First-principles data

Calculations on gaseous HN3 (name: hydrazoic acid) with binary-encounter-Bethe (BEB) theory on Hartree-Fock orbitals with an ωB97M-V threshold (remark: not checked against measurements) yield an electron energy at the peak of the ionization cross section of 90 eV.

With PBEsol on r2SCAN+rVV10 geometries, we obtain for a free-standing (001) film of 6 cation layers cut from polar orthorhombic (Pca21) HfO2 (polar axis c, 1×2 cell, with 3 × (OH⁻ added on the positive face and H⁺ added on the negative face) per 52 Å² cell) (remark: not checked against measurements; includes the effect of the field from its faces' net charge) an excess energy per surface area (mean of both faces, relative to the crystal and free H2O at 0 K) of 0.792 J/m² and an energy relative to the bulk monoclinic (P21/c) phase and free H2O at 0 K of 275.9 meV per cation.

Calculations on Lu-doped polar orthorhombic ZrO2 (Pca2₁) with Lu on 12.5% of cation sites and charge-compensating vacancies on 3.12% of O sites (zero stress, single Zr28Lu4O62 SQS, single domain, axis 1 ∥ long axis, axis 3 ∥ P (fluorite reference)) with LDA (remark: not checked against measurements; the polar phase is strongly distorted; the atoms moved further after the cell was relaxed, which leaves some stress) yield an elastic constant C44 of 49 GPa, an elastic constant C55 of 49 GPa and an elastic constant C66 of 94 GPa.

With r2SCAN+rVV10 on r2SCAN geometries, we obtain for an added Ag atom in a-SiO2 (EF halfway between the valence and conduction band edges) (remark: not checked against measurements; a learned potential made the glass) a most stable charge state of 1 e.

With r2SCAN+rVV10//rev-vdW-DF2, we obtain for solid V(NMe2)4 (molecular crystal, space group P-1, 4 formula units per primitive cell) (remark: the same calculation in rev-vdW-DF2 missed its lab check on differences between like compounds) a static sublimation energy (no vibrations) of 93.5 kJ/mol and a sublimation enthalpy at 298 K of 89.3 kJ/mol.

With LAK on r2SCAN geometries, we obtain for a Ga atom (bonded to 5 O; to 6 O without the defect; 2.45 Å from the defect) at an O vacancy holding one H (charge -1; as H on metal; the missing O was bonded to 1 In and 2 Ga; nearest metals Ga at 1.9 Å, In at 2.0 Å, Ga at 2.4 Å, Ga at 3.4 Å and Ga at 3.6 Å) in amorphous indium-gallium oxide (1:5 In:Ga) (remark: such values missed their lab check; a learned potential made the glass; metals trap two of the electrons, and in HSE06 such forms are almost never as stable as charge +1) a quadrupole coupling C_Q of ⁷¹Ga of 24.4 MHz.

Calculations on the reaction P2* → 2 P* on Si-terminated TaSi2(10-12) with harmonic transition-state theory on r2SCAN+rVV10//rev-vdW-DF2 (remark: the same calculation in rev-vdW-DF2 missed its lab check on barriers; the surface itself rearranges) yield a log10 of the forward rate constant in s⁻¹ (200 °C) of 5.3, a log10 of the forward rate constant in s⁻¹ (300 °C) of 6.6 and a log10 of the forward rate constant in s⁻¹ (400 °C) of 7.6.

Calculations on an O atom (bonded to 3 In and 1 Ga at 1.89 to 2.29 Å) in a-InGaZnO (In:Ga:Zn = 10:1:1) (defect-free, melt-quenched sample 2) with LAK on r2SCAN geometries (remark: such values missed their lab check; a learned potential made the glass) yield a quadrupole coupling C_Q of ¹⁷O of -1.91 MHz.

Calculations on the reaction 1/2 [Al(CH3)2Cl]2(g) + 1/3 [CuCl]3(g) → Cu(s) + Al(CH3)Cl2(g) + CH3(g) with RPBE//rev-vdW-DF2 (remark: this method missed its lab check, putting depositions too far uphill) yield an electronic reaction energy of 1.16 eV, a reaction free energy with each gas at 1 bar (200 °C) of 0.21 eV, a reaction free energy with each gas at 1 bar (300 °C) of 0.04 eV and a reaction free energy with each gas at 1 bar (400 °C) of -0.13 eV.

Calculations on an O atom (bonded to 3 In and 1 Zn at 2.01 to 2.42 Å) in amorphous InGaZnO4 of low density (5.53 g/cm³) (defect-free, quenched sample 8) with LAK on r2SCAN geometries (remark: such values missed their lab check; a learned potential made the glass) yield a quadrupole coupling C_Q of ¹⁷O of -1.78 MHz.

Calculations on the gas-phase reaction Ca(OiPr)2 → Ca(OiPr) + OiPr with ωB97M-V//PBE0-D3(BJ) (remark: not checked against measurements) yield a bond dissociation enthalpy at 298 K of 408.6 kJ/mol, a Gibbs energy of reaction at 298 K and 1 bar of 362 kJ/mol, a Gibbs energy of reaction at 500 K and 1 bar of 327 kJ/mol and a Gibbs energy of reaction at 700 K and 1 bar of 293 kJ/mol.

With PBEsol + non-self-consistent spin-orbit coupling on rescaled r2SCAN geometries, we obtain for a freestanding 0.8 nm thick membrane with (0001) surface orientation, made of MoP [P-6m2, hexagonal] (conduction along [11-20] at 300 K, ordered array of 5.5 fluorine adatoms per nm² on the upper face of 5 atomic layers ending in molybdenum on both sides) (remark: not checked against measurements) a ballistic conductance per width of 6.94 G₀/nm, a ballistic conductance per cross-sectional area of 0.681 ×10¹⁵ S/m², a ratio to the bulk's ballistic conductance per area of 1.09 and a ratio to the bulk's conductivity (at the same constant relaxation time) of 0.468.

With HSE06, we obtain for interstitial Ta in wurtzite AlN [P63mc] (with the pure elements as reservoirs) (remark: a lower state may be missing; the guest may have taken a host atom's site; a hybrid suits this metal reservoir poorly; not checked against measurements) a formation energy with Fermi level at valence band top (charge +4) of -0.47 eV.

Calculations on the initial uptake of MoCl5 after the inhibitor acetylacetone (enol) (100 Pa; a full layer wherever it stays) on bare W(110) vs. amorphous Si3N4 (4.3 nm⁻² NH2, 4.3 nm⁻² NH) (precursor partial pressure 10 Pa) with transition-state theory on r2SCAN+rVV10 (no better than guessing on published processes) (remark: this method missed its lab check on sticking probabilities; first steps on ideal surfaces, not a film's selectivity; one patch of a glass that a learned potential made; the slab has a lower form; this approach missed its lab check on selectivity; uptake on Si3N4 may be too high; uptake on W(110) is rough) yield a log10 of the uptake rate on W(110) over that on Si3N4 (250 °C) of -0.2.

With r2SCAN+rVV10, we obtain for polar orthorhombic (Pca21) Hf0.5Zr0.5O2 with Ga on 6.25% of the cation sites and compensating vacancies on 1.56% of the O sites ((001) film at 0% biaxial strain, one quasi-random Hf15Zr15Ga2O63 cell, single domain, axis 1 the long one and 3 along the polarization as counted from fluorite) (remark: not checked against measurements) an elastic constant C11 of 339 GPa, an elastic constant C22 of 392 GPa, an elastic constant C33 of 397 GPa, an elastic constant C23 of 133 GPa, an elastic constant C13 of 104 GPa and an elastic constant C12 of 135 GPa.

With rev-vdW-DF2//r2SCAN+rVV10, we obtain for the reaction As2(g) → As2* (adsorption of a growth species) on clean GaP(001)-2×4 with mixed dimers (2.36 nm² cell) (remark: not checked against measurements; a bond of the slab itself opens) an adsorption energy (negative if bound) of -3.27 eV.